Computed values

MnNbO<sub>4</sub> (space group #12) | r2SCAN | formation enthalpy -2.5 eV/atom
perovskite NaNiF<sub>3</sub> | r2SCAN | formation enthalpy -2.6 eV/atom
CaTiGe3O9 (space group P-6c2) | r²SCAN+rVV10 | formation enthalpy -2.4 eV/atom
Rb<sub>2</sub>MnF<sub>5</sub> (space group #123) | r²SCAN+U+rVV10 | formation enthalpy -3.0 eV/atom
Bi<sub>2</sub>SiO<sub>4</sub>Cl<sub>2</sub> (space group #15) | r²SCAN+rVV10 | formation enthalpy -1.9 eV/atom
KSbF6 (space group R-3) | r2SCAN | formation enthalpy -2.8 eV/atom
SrGaSiH (space group #156) | r²SCANh | formation enthalpy -0.5 eV/atom
La2Ac2Ti3O12 (space group R-3) | r2SCAN | formation enthalpy -3.6 eV/atom
Cs<sub>3</sub>Fe<sub>3</sub>O<sub>4</sub>F<sub>4</sub> (space group #81) | r²SCAN+rVV10 | formation enthalpy -2.2 eV/atom
KNa<sub>3</sub>Co<sub>2</sub>O<sub>6</sub> (space group #1) | r2SCAN | formation enthalpy -1.4 eV/atom
Ba<sub>3</sub>UO<sub>6</sub> (space group #148) | r2SCAN | formation enthalpy -3.3 eV/atom [experimental value: Ba3UO6 (phase not stated): formation enthalpy -3210.4 kJ/mol (298.15 K, solution calorimetry)]
Rb<sub>3</sub>TmO<sub>3</sub> (space group #12) | r2SCAN | formation enthalpy -2.1 eV/atom